Calculated properties

HfGe2 (C2/c), Sb substituting for Ge (8-fold site), 1 in 20 / SOGGA11 (remark: doubtful: it includes the strain energy of another functional's geometry) / ΔE_sub 0.7 eV
Sr2AgGa3Ge4 (P-4m2, No. 115) / r²SCAN / lattice constant a 4.606 Å / unit-cell parameter c 10.23 Å
Hf8C2N3 (C2/m, No. 12) / HSE06 / calculated energy band gap 0.0 eV
CrNi14Cu (P4/mmm), neutral Ni vacancy (site 5 of 5), 32-atom cell, from the pure elements / r²SCAN / ΔE_f 1.6 eV
Hf3TaRh2 (110) surface (P4/mmm, No. 123), 6.9 Å film / optB88-vdW / WF 3.8 eV
Sc2RuBi (P4/mmm, No. 123) / HSE06 / calculated energy band gap 0.0 eV
Bi3InSb2Te9, Hf-on-Sb substitution (site 2 of 2) in a sheet, 1 in 4 / r²SCAN / calculated largest energy gap near the Fermi level 0.442 eV / calculated gap between the highest occupied and lowest unoccupied levels 0.000 eV
VB (Pnma) / PBEsol / DOS near E_F (about ±0.4 eV) 0.301 states/eV per atom
Sc2Pd3Sn2 (R3m, No. 160) / r²SCAN / DOS near E_F (about ±0.4 eV) 0.566 states/eV per atom
ordered GaTe0.5Se0.5 (C2/m, No. 12) / PBEsol+D3(BJ) / reciprocal of the direction-averaged inverse hole effective mass 0.227 m_e
GaAl3As4 (I-42m), neutral Al vacancy (site 2 of 2), 32-atom cell / WC / calculated gap between the highest occupied and lowest unoccupied levels 0.000 eV
PtB, (100) film, about 8 Å thick, with Pd for the outermost Pt / r²SCAN / DOS near E_F (about ±0.2 eV) 0.469 states/eV per atom